{"compound": "GaAl4N5 (gallium aluminum nitride)", "space_group": "Cm", "system": "neutral interstitial fluorine atom (F_i), supercell of 50 atoms", "method": "r²SCAN", "largest displacement of a host atom [Å]": 0.152}
{"compound": "Mg-Y-Rh compound MgY2Rh3", "space_group": "P-3m1", "system": "(10-10) face, 8.1-Å-thick slab", "method": "PBEsol", "electronic DOS in a window of about ±0.2 eV centered on the Fermi energy [states/eV per atom]": 0.469}
{"compound": "Zn2HgBiI3 (zinc mercury bismuth iodide)", "space_group": "Pm", "method": "r²SCAN", "V/N [Å³ per atom]": 38.3}
{"compound": "Pt-Cu-Al compound Pt4Cu5Al", "space_group": "P-1", "method": "r²SCAN", "a [Å]": 4.430, "cell length b [Å]": 5.272, "lattice parameter c [Å]": 6.126}
{"compound": "silver tetracyanoborate", "space_group": "P-43m", "system": "nickel atom occupying a nitrogen lattice site (NiN), 1 of 16 replaced", "method": "PBEsol", "calculated largest energy gap near the Fermi level [eV]": 1.179, "calculated highest occupied to lowest unoccupied eigenvalue gap [eV]": 0.000}
{"compound": "Ni-Al compound NiAl5", "space_group": "P-3m1", "system": "(10-10) face, 4.9-Å-thick slab", "method": "r²SCAN", "mean NN distance [Å]": 2.505, "slab thickness between the outermost nuclei [Å]": 4.427, "shortest interatomic contact [Å]": 2.344}
{"compound": "NiAu3", "space_group": "P4/mmm", "system": "Li substituting for Au (next to 12 Au), 1 in 24", "method": "PBEsol", "electronic DOS in a window of about ±0.4 eV centered on the Fermi energy [states/eV per atom]": 0.894}
{"compound": "ZnAcAsO", "space_group": "P4/nmm", "system": "(100) face, 8.3-Å-thick slab", "method": "TASK", "electron affinity [eV]": 1.54}
{"compound": "Y2Pd5PtSi (yttrium palladium platinum silicide)", "space_group": "Cm", "method": "PBEsol", "electronic DOS in a window of about ±0.4 eV centered on the Fermi energy [states/eV per atom]": 0.331}
{"compound": "Pt-Au compound PtAu2", "space_group": "I4/mmm", "system": "nickel atom occupying a platinum lattice site (NiPt), 1 of 9 replaced", "method": "PET-OMat-S (machine-learned potential)", "substitutional energy [eV]": 0.11}
{"compound": "Ba-Ca compound Ba5Ca", "space_group": "P-62m", "system": "(10-10) face, 19.1-Å-thick slab", "method": "HSE06", "calculated band gap E_g [eV]": 0.00}
{"compound": "AgSeSTaO7", "space_group": "Ama2", "method": "MACE-MPA-0+D3(BJ) (machine-learned potential)", "K_0 [GPa]": 35}
{"compound": "ScNi2Ge2", "space_group": "I4/mmm", "system": "Y substituting for Sc, 1 in 5", "method": "r²SCAN", "substitutional energy [eV]": -0.53}
{"compound": "Mg-Cu-Zn compound MgCu3Zn2", "space_group": "P63/mmc", "system": "(10-10) face, 7.2-Å-thick slab", "method": "PET-OMat-S (machine-learned potential)", "surface energy σ [J m⁻²]": 1.31}
{"compound": "GaB4As5", "space_group": "Imm2", "system": "(100) surface, 3.5 Å film", "method": "r²SCAN", "electron affinity [eV]": 4.02}
{"compound": "Y-Sc-Al compound Y3ScAl4", "space_group": "P4/mmm", "system": "(110) face, 9.9-Å-thick slab", "method": "PBEsol", "E_vac − E_F [eV]": 3.33}